{"formula": "cubic double perovskite Ba₂BiTaO₆", "xc": "TPSS", "remark": "doubtful: it includes the strain energy of another functional's geometry", "relative energy E_rel (reference: C2/m structure) [meV/atom]": 13.81}